First-principles data

We ran r2SCAN meta-GGA on Al1 N1 (remark: signs depend on the cell's orientation) and found that its electronic contribution to the Pockels coefficient r13 is 0.03 pm/V and its electronic contribution to the Pockels coefficient r51 is 0.03 pm/V.
When 57R-SiC (space group R3m, rhombohedral) is calculated with r2SCAN meta-GGA (remark: signs depend on the cell's orientation), the electronic contribution to the Pockels coefficient r13 is 0.55 pm/V and the electronic contribution to the Pockels coefficient r51 is 0.53 pm/V.
When alpha-quartz BeF2 (space group P3121, trigonal) is calculated with r2SCAN meta-GGA (remark: signs depend on the cell's orientation), the electronic contribution to the Pockels coefficient r11 is -0.07 pm/V and the electronic contribution to the Pockels coefficient r41 is 0.00 pm/V.